{"compound": "ScO", "space_group": "Fm-3m", "system": "(100) surface", "method": "RPBE", "DFT (RPBE) adsorption energy for N* [eV]": -2.64}